HSE06 gives LiCu$_{2}$TaTe$_{4}$ (P$\bar{4}$2m, tetragonal) a total magnetic moment per atom of 0.00 Bohr magnetons per atom.
r2SCAN predicts that Ta$_{3}$MnFe$_{8}$Al$_{4}$ (Pm$\bar{3}$m, cubic) has a bulk modulus K of 228 GPa.
an independent-particle absorption spectrum (r2SCAN, shifted to HSE06's gap) gives schiavinatoite (NbBO$_{4}$) (gap: HSE06, wavelength: 400, thickness: 500) a calculated offset of the absorption edge above E$_{g}$ of 0.21 eV, a real part of the complex refractive index at 400 nm of 2.39 and an optical anisotropy Δn (400 nm) of 0.053.
isotropic Eliashberg theory in r2SCAN gives SrGaSn (P$\bar{6}$m2, hexagonal) a superconducting critical temperature T$_{c}$ (isotropic Migdal–Eliashberg, r2SCAN) of 0.4 K.
r2SCAN predicts that the (010) surface plane of Cs$_{2}$Bi$_{2}$V$_{2}$WO$_{12}$ (C2/c, monoclinic) (remark: may be polar) has a specific surface energy of 0.52 J/m2.
r2SCAN+rVV10 gives TaOI3 (C2/m) a bulk modulus K of 26 GPa.
HSE06 with spin-orbit coupling where it matters, averaged at 300 K, over all directions predicts that ordered W$_{0.5}$Mo$_{0.5}$S$_{4}$ (Amm2, orthorhombic) (carriers: holes) has a HSE06 mean hole effective mass m$_{h}$* of 1.15 m0.
r2SCANh predicts that Mg3Si5As6 (R3) has an ε$_{inf}$ of 8.87, a wavenumber of the lowest optical phonon at the Γ point of 80 cm-1 and a highest zone-centre phonon wavenumber with the longitudinal-optical (LO) correction of 465 cm-1.